Computed values

DFT-PBEsol predicts that the (0 1 0) face of SnGe₄Si (Imm2, #44) (8.2 Å film, hydrogen-capped) has an IP of 4.35 eV.
Measurements on HgSe (F-43m) find an ionisation energy of 5.8 eV (photoelectric threshold). rSCAN gives the (1 1 0) face of tiemannite (mercury selenide) (10.9 Å film) an IP of 5.57 eV.
HSE06@PBE gives a neutral Se-on-Te antisite (site 1 of 2) in a sheet of Al8Te4SeS3 (32-atom cell) (remark: doubtful) an electron affinity of 3.54 eV.
DFT (LDA) gives a Pb-on-Ga substitution in ordered In₀.₅Ga₀.₅N (R3m, #160) (1 in 7) (remark: doubtful) a total magnetization of the cell of 0.114 Bohr magnetons and a maximum spin magnetic moment on a single atom of 0.025 Bohr magnetons.